Formula; Space group; System; Method; Remark; Result
amorphous In-Zn oxide (In:Zn = 2:1); -; "O atom (bonded to 4 In; 4.00 Å from the defect) at an O vacancy holding one H (charge +1; as H on metal; the missing O was bonded to 3 In and 1 Zn; nearest metals In at 2.3 Å, In at 2.4 Å, In at 2.4 Å, Zn at 2.7 Å and In at 2.9 Å)"; HSE06 on r2SCAN geometries; "such values missed their lab check; a learned potential made the glass; the structure isn't a minimum in HSE06; includes a lasting rearrangement of the glass"; ¹⁷O quadrupole coupling constant (C_Q) -3.75 MHz
ordered AlSb0.75As0.25; #215; interstitial Ag, alloy with an ordered atomic arrangement; DD-RSH-CAM; "a lower state may be missing; this method missed its lab check"; "q_max (stable charge states) 1 e; minimum stable charge state 0.00 e"
IrSi; #62; neutral vacancy on the Si sublattice; optB86b-vdW on r2SCAN geometries; not checked against measurements; defect formation energy with the Si chemical potential set to bulk Si 3.47 eV
MoO2Br2* + SiI3* → MoO2Br* + SiBrI3* over the Mo/Si-terminated (110) surface of the tetragonal polymorph of MoSi2; -; -; harmonic transition-state theory on optB88-vdW//rev-vdW-DF2; "the same calculation in rev-vdW-DF2 missed its lab check on barriers; a much lower path may exist"; "log10 of the site-normalized forward rate constant in s⁻¹ at unit coverages, 200 °C 0.0; log10 of the site-normalized forward rate constant in s⁻¹ at unit coverages, 300 °C 2.3; log10 of the site-normalized forward rate constant in s⁻¹ at unit coverages, 400 °C 3.9; log10(k_rev/s⁻¹) at 300 °C, per site at unit coverages 7.7"
the reaction Al(N(CH3)2)Br* → Al(N(CH3)2)* + Br* on Al-terminated D023-ZrAl3(110); -; -; r2SCAN+rVV10//rev-vdW-DF2; this method puts whole depositions too far uphill; ΔE of reaction with adsorbates at infinite separation 0.37 eV
indium gallium oxide (amorphous, 2 In per 1 Ga); -; "In atom (with a share of the trapped electrons; neighbours O at 2.12, 2.23, 2.28 and 2.43 Å; nearest metal Ga at 2.96 Å; 1.72 Å from the defect) at an O vacancy (charge 0; the missing O was bonded to 2 In and 1 Ga; nearest metals In at 1.7 Å, Ga at 1.9 Å, In at 2.4 Å, In at 3.4 Å and In at 3.4 Å)"; HSE06 ΔSCF on r2SCAN geometries; "not checked against measurements; a learned potential made the glass; it may ionize in a larger cell"; In 3d core-level binding energy shift relative to the In average in the defect-free film -0.73 eV
gallium zinc oxide (amorphous, 5 Ga per 1 Zn); -; "Ga atom (bonded to 4 O and 1 H; to 5 O without the defect; 2.13 Å from the defect) at an O vacancy holding two H (charge 0; as two H on metals; the missing O was bonded to 3 Ga; nearest metals Ga at 1.8 Å, Ga at 2.1 Å, Ga at 2.2 Å, Ga at 3.1 Å and Zn at 3.4 Å)"; r2SCAN meta-GGA; "not checked against measurements; a learned potential made the glass; with the core hole its sign may differ"; "ΔE_B(Ga 1s, initial state) with respect to the pristine-film Ga average 0.48 eV; initial-state contribution to the Ga 1s binding energy shift, referenced to the same atom with no defect present 0.43 eV"
In-Ga-Zn oxide (amorphous, 1:3:2 metal atomic ratio); -; "Zn atom (bonded to 4 O; 3.83 Å from the defect) at an O vacancy holding two H (charge 0; as two H on metals; the missing O was bonded to 1 Ga and 3 Zn; nearest metals Zn at 1.7 Å, Zn at 2.0 Å, Ga at 2.3 Å, Zn at 2.9 Å and Ga at 3.2 Å)"; LAK on r2SCAN geometries; "such values missed their lab check; a learned potential made the glass"; ⁶⁷Zn quadrupolar coupling constant C_Q -15.5 MHz
hydroxylated m-ZrO2(-111) slab with 4.5 bridge-bonded OH per nm² of surface; -; "surface Zr atom (bonded to 6 O, and to C of the adsorbate; 1.2 Å below the adsorbate-free surface's top heavy atom) beside intact adsorbed MgCp2, θ = 0.75 nm⁻²"; HSE06 ΔSCF on r2SCAN+rVV10 geometries; "its lab check passed, but had no case like this; partly dissociated, with a bond stretched by over 18%; a bond of the surface opens; less sure, as electrons probably drifted into a level that the hole pulls down; less sure for a transition metal in a compound"; Zr 3d5/2 core-level shift with respect to the substrate line 0.11 eV
monoclinic HfO2; -; complex of Hf-site Ti and an O interstitial, C1 geometry, q = +1; RPBE at r2SCAN's lattice; -; O–O bond length at the defect 1.410 Å
α-cristobalite SiO2(101) with 4.9 single silanols per nm²; -; loss peak (mostly the O-H stretch of OH bonded to Al) in the infrared difference spectrum (after less before, reacting groups only, field normal to the surface, 20 cm-1 line width) of the step Al-O-H* + Hf(NMe2)4 → Al-O-Hf(NMe2)3* + HNMe2 (earlier: AlMe3 monomer binds at O-H and loses Me as CH4, then H2O replaces the grafted group's Me with OH, releasing CH4 (twice)), 1.6 nm² cell; r2SCAN+rVV10; "such values missed their lab check in r2SCAN+rVV10; the product may have lower forms"; harmonic wavenumber 3894 1/cm
rutile SnO2; P42/mnm; Y on Sn's site, charge +1, spin 1, about C2v symmetry, nucleus: Y with 6 O at 2.12 to 2.40 Å, part of the defect, 2.4 Å from the atom with the most spin; DD-PBE0 on HSE06 geometries; -; Voronoi atomic spin population ρ -0.011 electrons
amorphous In2O3; -; "In atom (bonded to 4 O; to 5 O without the defect; 2.19 Å from the defect) at an O vacancy with one H 3.8 Å away (charge -1; as H on metal; the missing O was bonded to 3 In; the metals nearest to the vacant site are In at 1.8 Å, In at 1.9 Å, In at 2.2 Å, In at 3.5 Å and In at 3.5 Å)"; HSE06 on r2SCAN geometries; "such values missed their lab check, which had only other elements; a learned potential made the glass; it may ionize in a larger cell; metals trap two of the electrons, and in HSE06 such forms are almost never as stable as charge +1"; quadrupole coupling constant C_Q of ¹¹⁵In -393 MHz
atomic O on Si-terminated TaSi2(10-12) with 11.8 O per nm² preadsorbed; -; periodic surface cell of 1.53 square nanometres; r2SCAN+rVV10//rev-vdW-DF2; "the same calculation in rev-vdW-DF2 missed its lab check on clean surfaces; the surface itself rearranges; the layer rearranges into a lower form than its reference; the layer has a lower arrangement that the search missed"; "ΔE_f [H2O(g)/H2(g) reference] -2.08 eV; weakening of adsorption relative to the clean surface (positive if weaker) -0.57 eV"
amorphous In-Zn oxide (In:Zn = 1:3); -; "Zn atom (neighbours O at 1.94, 1.96, 2.03 and 2.19 Å; nearest metal Zn at 3.08 Å; 7.52 Å from the defect) at an O vacancy holding one H (charge 0; as H on metal; the missing O was bonded to 2 In and 2 Zn; nearest metals In at 2.0 Å, Zn at 2.1 Å, Zn at 2.3 Å, In at 2.6 Å and Zn at 2.7 Å)"; r2SCAN meta-GGA; "a learned potential made the glass; it may ionize in a larger cell; this form is never the stable one in HSE06"; "site-projected s spin magnetisation (PAW sphere) 0.004 electrons; l = 1 projected spin population in the atom's PAW augmentation sphere 0.003 electrons; net spin of d character in the atom's projector augmented-wave sphere 0.002 electrons"
β-Si3N4(0001) with surface densities of 6.0 NH2/nm² and 6.0 NH/nm²; -; etch step (*N)2(*NH)SiF + HF(g) + iPrOH(g) → (*N)2SiF2···*NH2 + CH3(CH(CH3)(OH))(g) (HF adding across the Si-N back bond (to *NH), with iPrOH as the proton's relay), in-plane supercell area: 1.50 nm2; ωB97M-V//r2SCAN+rVV10; not checked against measurements; "coadsorption energy of the two molecules before reaction (negative = bound) -1.29 eV; reaction energy from the separated reactants to the separated products 0.22 eV; reaction energy from the separated reactants to the adsorbed products, before desorption -0.50 eV; reaction energy of the product desorption step 0.72 eV"